DFT results

Q: What does DD-RSH-CAM give for AlGaSe2 (Cm)?
A: The calculated bandgap is 2.32 eV.

Task: estimate the r²SCAN result for the (100) surface of NiZrGeAs (P4/nmm) (7.4 Å film).
Answer: calculated bandgap 0.00 eV

Task: estimate the rMS-RPBEl result for Al2Mo5 (R-3m).
Answer: calculated bandgap 0.00 eV

Q: What does HSE give for the (110) surface of LuZn2 (Imma) (7.3 Å film)?
A: The calculated bandgap is 0.00 eV.

Task: estimate the GGA-PBEsol result for the (001) surface of NbIrB3 (Cmcm) (4.7 Å film).
Answer: calculated bandgap 0.00 eV

Task: estimate the HSE06+D3(BJ) result for a 2D sheet of F4Pd (Cmce) (2-layer-thick film) (remark: doubtful).
Answer: calculated bandgap 0.86 eV

Q: What does r²SCAN give for the (110) surface of HfNi2Te3 (C2/m) (11.2 Å film)?
A: The calculated bandgap is 0.00 eV.

Task: estimate the HISS result for the GaInS2 (0 1 0) surface (P2_1/m) (9.2 Å thin film).
Answer: calculated bandgap 1.97 eV